MACE-MPA-0 (machine-learned potential) predicts that In2GeTe4 [C2/m] has a bulk modulus B0 of 31 GPa.
r²SCAN predicts that ordered Sn0.5Si0.5S2 [No. 82] has a bulk modulus B0 of 22 GPa.
vdW-DF3-opt1 predicts that LaInF6 [Fm-3m] has a bulk modulus B0 of 75 GPa.
PBEsol gives Li3AsO4 [No. 121] a bulk modulus B0 of 69 GPa.
PET-OMAD-S (machine-learned potential) gives Hf3MoN4 [No. 139] a bulk modulus B0 of 249 GPa.
PBEsol gives AgPd3AuSn [No. 1] a bulk modulus B0 of 163 GPa.
PET-OMAD-S+D3(BJ) (machine-learned potential) gives ordered SiS0.5TeSe0.5 [No. 8] a bulk modulus B0 of 18 GPa.
PBEsol gives Pt2CuAl [No. 139] a bulk modulus B0 of 221 GPa.
HSE06 predicts that MgY2Rh [No. 123] has a bulk modulus B0 of 61 GPa.
PBEsol gives RbLi2As [R3m] a bulk modulus B0 of 20 GPa.
MACE-MPA-0 (machine-learned potential) predicts that ZrAgSn [No. 107] has a bulk modulus B0 of 81 GPa.
SevenNet-l3i5 (machine-learned potential) gives CoCuSn8 [No. 21] a bulk modulus B0 of 53 GPa.